Calculated properties

| Compound | Space group | Case | Functional | Result |
|---|---|---|---|---|
| K2SnNbO6 | Fm-3m | - | DFT-HSE06 | N(E) within ~0.2 eV of E_F 0.421 states/eV per atom |
| beta1-Cu3Al | Fm-3m | - | MS-PBEl | N(E) within ~0.2 eV of E_F 0.262 states/eV per atom; average Fermi velocity 11.95 10⁵ m/s |
| Cu2ZnSnSeTe3 | Cm | +1% biaxial strain in the (001) plane | r²SCAN-L | N(E) within ~0.2 eV of E_F 0.069 states/eV per atom |
| In | Cmcm | - | DFT-HSE06 | N(E) within ~0.2 eV of E_F 0.409 states/eV per atom |